Simulation summary

compound; space group; functional; transverse speed of sound in a polycrystal [km/s]; elastic Debye temperature [K]
trigonal Mn5Ge; P-3m1, trigonal; hybrid DFT (HSE06); 2.272; 294.8